r²SCAN run on delafossite CuAlO2 [R-3m], temperature: 300 finished: lattice thermal conductivity in its best direction at 300 K by the Boltzmann equation in r2SCAN = 76.51 W/(m K), mean lattice thermal conductivity with one isotope of each element at 300 K by the Boltzmann equation in r2SCAN = 63.93 W/(m K), share of the heat-carrying phonons' scattering that is by four-phonon collisions at 300 K by the Boltzmann equation in r2SCAN = 8.5 %, free path beyond which half of the heat is carried at 300 K by the Boltzmann equation in r2SCAN = 84.7 nm, lattice thermal conductivity along c at 300 K by the Boltzmann equation in r2SCAN = 76.51 W/(m K); vs observed: thermal conductivity = 3.5 W/(m K) (delafossite, 298 K, bulk material)